Calculated properties

formula; symmetry; case; expt.; functional; remark; VBM depth below vacuum [eV]
monoclinic Mo3SeS5; Cm; 2D slab, 2 monolayers; -; HSE06@PBE; doubtful; 5.3
HfO2; P42/nmc; (100) surface, 5.3 Å film; -; LDA; -; 4.9
rock-salt SrS(1 1 0) slab; -; slab thickness = 4.2 Å; -; PBEsol; -; 4.6
wurtzite SiC(10-10) slab; -; 10.6-Å-thick slab passivated with hydrogen; -; LDA; -; 5.1
hexagonal GaP(11-20) slab; -; slab thickness = 5.8 Å; GaP (F-43m): ionisation energy 6.01 eV; revPBE; -; 5.6
trigonal ordered Sc0.5Al0.5N(11-20) slab; P3m1; slab thickness = 10.0 Å; -; PBE; -; 4.1
Ga2SeS; P3m1; sheet, 4 layers; -; r²SCAN+D3(BJ); doubtful; 6.0
orthorhombic MnZnF2Cl2(1 0 0) slab; Cmmm; slab thickness = 6.8 Å; -; PBEsol; -; 6.3